First-principles data

We ran GGA-PBEsol on In3B4 in P-3m1, #164 and found that its mass density is 6.08 g/cm3 and its DOS at E_F is 0.22 per eV per atom.